| Compound | Symmetry | System | Method | Result |
|---|---|---|---|---|
| Ti<sub>2</sub>Bi<sub>2</sub>O<sub>7</sub> | P3<sub>2</sub> | - | r²SCAN | density 7.27 g/cm³; energy above competing phases 22 meV/atom; cohesive energy 5.49 eV/atom |
| Al<sub>9</sub>Co<sub>2</sub>Sr (20-21) | P6/mmm | NSP calculation | r²SCAN | work function 4.19 eV |
| SrCaO2 | R-3m | - | HSE | theoretical least direct gap 5.19 eV |
| DyGa2 | P6/mmm | element: Ga | r²SCAN, harmonic | lowest optical phonon at Γ (negative if imaginary) by r2SCAN 40 cm⁻¹; highest phonon at Γ without the LO shift by r2SCAN 277 cm⁻¹; lowest phonon among the waves that double the cell (negative if imaginary) by r2SCAN 48 cm⁻¹; most imaginary phonon (negative, or 0 if there is none) by r2SCAN 0 cm⁻¹; top of the phonon spectrum by r2SCAN 282 cm⁻¹; mean phonon frequency by r2SCAN 138 cm⁻¹ |
| Sr4Ti4O11 | P4/mmm | double counting: following, bands: r2scan, kelvin: 600, wavelength: 633 | r²SCAN+DMFT at 600 K with no U on the anions, paramagnetic | energy of the lowest plasmon by DMFT, for the best-conducting or the mean polarisation 1.67 eV |
| BeMgTe<sub>2</sub> | I-42d | - | r²SCAN+rVV10 | energy of formation -0.71 eV/atom |
| Ga<sub>2</sub>BeGeN<sub>4</sub> | I-4 | temperature: 300 | Boltzmann equation in r²SCAN | mean lattice thermal conductivity in r2SCAN at 300 K 75.1 W/(m K); lattice thermal conductivity in its worst direction at 300 K by the Boltzmann equation in r2SCAN 71.39 W/(m K); ratio of the best direction's lattice thermal conductivity to the worst's at 300 K by the Boltzmann equation in r2SCAN 1.08; mean width of the phonons, as a share of their frequency, at 300 K by the Boltzmann equation in r2SCAN 0.27 %; share of the lattice thermal conductivity that is tunnelling between modes at 300 K by the Boltzmann equation in r2SCAN 0.12 % |
| BaLi<sub>4</sub>Se<sub>3</sub> (10-14) | R-3m | - | r²SCAN+rVV10 | surface energy 0.38 J/m2 |
| Al<sub>2</sub>CuNaTe<sub>4</sub> | C2/m | - | a fit to the RPA's screening (on r²SCAN's bands) | inverse range of the screening 1.12 Å⁻¹ |
| ZnSrOS | R3m | - | rev-vdW-DF2 | net moment 0.00 μB/atom |
| NiCo<sub>3</sub> | Pm-3m | - | r²SCAN | net moment 1.57 μB/atom |
| SnPd<sub>3</sub>Cs<sub>2</sub>Se<sub>6</sub> | R-3m | - | r²SCAN+rVV10 | volume 28.2 Å³/atom |